First-principles data

r2SCAN meta-GGA run on Fe4Co3Pd [I41/amd], (110) surface, 4.1 Å film finished: net spin moment = 2.3 μB per atom
HSEsol run on Fe2PdNi [No. 139], (100) face, 5.4 Å thick film (remark: doubtful: the cells may be in different spin or electronic states, so their differences needn't come from the stated change) finished: net spin moment = 1.9 μB per atom